Simulation summary

ZnCoSe2 in R3m
functional: r2SCAN+rVV10
mass density: 5.40 g/cm3
E_hull (compound itself excluded from the hull): 28 meV per atom
atomisation energy per atom: 3.56 eV/atom

FeTiO(PO4) in C2/c
functional: r2SCAN+U
net spin moment: 0.0 μB/atom